Compound	Space group	Method	Direct absorption edge (α = 1 μm⁻¹) [eV]	Calculated offset of the absorption onset above the band gap [eV]	Direct absorption edge (α = 10 μm⁻¹) [eV]	589 nm absorption coefficient due to k-conserving transitions [per μm]	Maximum theoretical PV efficiency for a 0.5-micrometer-thick absorber (direct absorption only) [%]
Ce1 Cu1 F8 Na2	P-1, triclinic	r2SCAN shifted to the HSE06 gap	3.31	0.26	3.43	0.00	2.3
CH<sub>6</sub>N<sub>2</sub>O<sub>3</sub>	Pbcn, orthorhombic	r2SCAN+rVV10 shifted to the HSE06 gap	7.02	0.32	7.94	0.00	0.0